DFT results

Q: What does r2SCAN+D3(BJ) give for Sc2AsPSe8 (P1, triclinic)?
A: The G_Hill is 17.93 GPa, the VRH Young's modulus is 45.53 GPa and the Poisson's ratio (Hill) is 0.269.

Q: What does PET-OMAD-S (machine-learned potential) give for Ga2Cu2SeS3 (C2, monoclinic)?
A: The G_Hill is 32.28 GPa, the VRH Young's modulus is 85.20 GPa, the frequency of the highest optical mode at Γ in the computed cell is 341.0 cm⁻¹, the energy relative to the composition-weighted average of CuGaSe2 and CuGaS2 in their I-42d forms is 3.946 meV atom⁻¹, the Poisson's ratio (Hill) is 0.320 and the longitudinal sound velocity v_l (polycrystalline) is 5.025 km/s.

Task: estimate the PBEsol result for In2CuAsS2 (I-4m2, tetragonal).
Answer: G_Hill 25.07 GPa, VRH Young's modulus 66.89 GPa, elastic constant C11 113.9 GPa, elastic constant C12 34.86 GPa, elastic constant C13 56.16 GPa and elastic constant C33 84.14 GPa

Q: What does PET-OMAD-S (machine-learned potential) give for PtRu3 (Pm-3m, cubic)?
A: The G_Hill is 201.5 GPa, the VRH Young's modulus is 496.7 GPa, the frequency of the highest optical mode at Γ in the computed cell is 182.8 cm⁻¹, the mixing enthalpy (reference states: Pt and Ru, both in space group Fm-3m) is -0.101 meV atom⁻¹, the Poisson's ratio (Hill) is 0.232 and the longitudinal sound velocity v_l (polycrystalline) is 6.189 km/s.

Task: estimate the PET-MAD-S 1.6 (machine-learned potential) result for InAu5 (P-6m2, hexagonal).
Answer: G_Hill 15.35 GPa, VRH Young's modulus 43.92 GPa, elastic constant C11 109.8 GPa, elastic constant C12 93.45 GPa, elastic constant C13 107.0 GPa and elastic constant C33 147.7 GPa

Q: What does PBEsol give for LiNaK2Te2 (P-4m2, tetragonal)?
A: The G_Hill is 10.47 GPa, the VRH Young's modulus is 26.71 GPa, the elastic constant C11 is 36.24 GPa, the elastic constant C12 is 8.85 GPa and the elastic constant C13 is 14.51 GPa.

Task: estimate the PBEsol result for In2HgCu2S5 (Cm, monoclinic).
Answer: G_Hill 23.82 GPa, VRH Young's modulus 64.36 GPa, Poisson's ratio (Hill) 0.351, longitudinal sound velocity v_l (polycrystalline) 4.335 km/s, transverse sound velocity v_t of the polycrystalline aggregate 2.079 km/s and Debye temperature Θ_D from the average sound velocity 249.8 K

Task: estimate the LDA result for TlLi2AsS4 (I-42m, tetragonal).
Answer: G_Hill 14.29 GPa, VRH Young's modulus 37.95 GPa, elastic constant C11 71.27 GPa, elastic constant C12 38.86 GPa and elastic constant C13 21.81 GPa

Q: What does PET-OMat-S (machine-learned potential) give for GaAlBaSiSe6 (P1, triclinic)?
A: The G_Hill is 13.13 GPa, the VRH Young's modulus is 32.89 GPa, the frequency of the highest optical mode at Γ in the computed cell is 421.1 cm⁻¹, the Poisson's ratio (Hill) is 0.253, the longitudinal sound velocity v_l (polycrystalline) is 3.010 km/s and the transverse sound velocity v_t of the polycrystalline aggregate is 1.731 km/s.

Q: What does SevenNet-0 (machine-learned potential) give for GaAuTi4C2 (P-6m2, hexagonal)?
A: The G_Hill is 61.28 GPa, the VRH Young's modulus is 158.4 GPa, the elastic constant C11 is 220.2 GPa, the elastic constant C12 is 90.68 GPa, the elastic constant C13 is 81.38 GPa and the elastic constant C33 is 200.6 GPa.

Q: What does SOGGA11 give for AuNaK2O (P4/mmm, tetragonal)?
A: The G_Hill is 9.50 GPa, the VRH Young's modulus is 23.55 GPa, the elastic constant C11 is 24.50 GPa, the elastic constant C12 is 8.49 GPa and the elastic constant C13 is 9.45 GPa.

Task: estimate the MACE-MPA-0 (machine-learned potential) result for CdSrBaB2O6 (Cm, monoclinic).
Answer: G_Hill 35.25 GPa, VRH Young's modulus 91.84 GPa, Poisson's ratio (Hill) 0.303, longitudinal sound velocity v_l (polycrystalline) 4.974 km/s, transverse sound velocity v_t of the polycrystalline aggregate 2.647 km/s and Debye temperature Θ_D from the average sound velocity 368.4 K

Q: What does rev-vdW-DF2 give for P2Se (P21/m, monoclinic)?
A: The G_Hill is 26.46 GPa, the VRH Young's modulus is 61.58 GPa and the Poisson's ratio (Hill) is 0.164.

Q: What does PET-OMat-S (machine-learned potential) give for Al2CuPt3 (P3m1, trigonal)?
A: The G_Hill is 23.15 GPa, the VRH Young's modulus is 66.19 GPa, the elastic constant C11 is 200.3 GPa, the elastic constant C12 is 131.9 GPa, the elastic constant C13 is 118.2 GPa and the elastic constant C33 is 279.2 GPa.

Q: What does PET-OMAD-S (machine-learned potential) give for Ir2Zr2Ca (I4/mmm, tetragonal)?
A: The G_Hill is 34.64 GPa, the VRH Young's modulus is 95.01 GPa, the elastic constant C11 is 159.5 GPa, the elastic constant C12 is 110.2 GPa, the elastic constant C13 is 93.86 GPa and the elastic constant C33 is 194.6 GPa.

Task: estimate the PET-OMat-S (machine-learned potential) result for Rh4CdMg3Ge2 (Cm, monoclinic).
Answer: G_Hill 39.91 GPa, VRH Young's modulus 105.3 GPa, frequency of the highest optical mode at Γ in the computed cell 309.7 cm⁻¹, Poisson's ratio (Hill) 0.319, longitudinal sound velocity v_l (polycrystalline) 4.628 km/s and transverse sound velocity v_t of the polycrystalline aggregate 2.384 km/s

Q: What does MACE-MPA-0 (machine-learned potential) give for PtCdAg2 (P4mm)?
A: The G_Hill is 33.86 GPa, the VRH Young's modulus is 91.02 GPa, the elastic constant C11 is 153.3 GPa, the elastic constant C12 is 58.97 GPa, the elastic constant C13 is 84.93 GPa and the elastic constant C33 is 113.7 GPa.

Q: What does MACE-MPA-0+D3(BJ) (machine-learned potential) give for BiCaBaAsO6 (R3, rhombohedral)?
A: The G_Hill is 54.28 GPa, the VRH Young's modulus is 142.1 GPa, the elastic constant C11 is 216.2 GPa, the elastic constant C12 is 100.5 GPa, the elastic constant C13 is 73.96 GPa and the elastic constant C33 is 193.7 GPa.

Task: estimate the MACE-MPA-0 (machine-learned potential) result for BiBaAsO6 (P312, trigonal).
Answer: G_Hill 33.26 GPa, VRH Young's modulus 87.73 GPa, elastic constant C11 177.6 GPa, elastic constant C12 94.56 GPa, elastic constant C13 38.05 GPa and elastic constant C33 93.77 GPa

Task: estimate the GAM result for OsNbAs (F-43m, cubic).
Answer: G_Hill 69.99 GPa, VRH Young's modulus 186.1 GPa, elastic constant C11 251.5 GPa, elastic constant C12 147.1 GPa and elastic constant C44 85.17 GPa

Q: What does PET-MAD-S 1.6 (machine-learned potential) give for Sc2Ru3Sn (Cmmm)?
A: The G_Hill is 73.48 GPa, the VRH Young's modulus is 189.1 GPa, the Poisson's ratio (Hill) is 0.287, the longitudinal sound velocity v_l (polycrystalline) is 5.305 km/s, the transverse sound velocity v_t of the polycrystalline aggregate is 2.901 km/s and the Debye temperature Θ_D from the average sound velocity is 380.4 K.

Q: What does PBEsol give for Pb3S2Se (Immm, orthorhombic)?
A: The G_Hill is 31.45 GPa, the VRH Young's modulus is 79.88 GPa, the Poisson's ratio (Hill) is 0.270, the longitudinal sound velocity v_l (polycrystalline) is 3.535 km/s, the transverse sound velocity v_t of the polycrystalline aggregate is 1.984 km/s and the Debye temperature Θ_D from the average sound velocity is 220.5 K.

Q: What does PBEsol give for Si6SnC2Ge3 (Fmm2, orthorhombic)?
A: The G_Hill is 50.70 GPa, the VRH Young's modulus is 128.9 GPa, the frequency of the highest optical mode at Γ in the computed cell is 697.0 cm⁻¹, the energy relative to the composition-weighted average of Si2CGe and Si2SnGe in their Fmm2 forms is -6.914 meV atom⁻¹, the Poisson's ratio (Hill) is 0.271 and the longitudinal sound velocity v_l (polycrystalline) is 6.383 km/s.

Task: estimate the PET-OMat-S (machine-learned potential) result for NiSnSb (R-3m).
Answer: G_Hill 16.81 GPa, VRH Young's modulus 47.00 GPa, elastic constant C11 97.65 GPa, elastic constant C12 60.93 GPa, elastic constant C13 70.85 GPa and elastic constant C33 89.33 GPa